According to DFT-PBEsol, Hg2Mg4SeSTe4 (space group C2) has an energy of formation of -0.66 eV/atom.

According to DFT-PBEsol, TaLaSr2O6 (space group R-3) has a volume of 15.0 Å³/atom.

At the DFT-PBEsol level, GaVS4 (space group Cmmm) (remark: doubtful) shows a density of states within about 0.2 eV of the Fermi level of 0.407 states/eV per atom.

According to PW91, a nanosheet of Sn2SeTe3 has a computed smallest direct gap of 0.657 eV.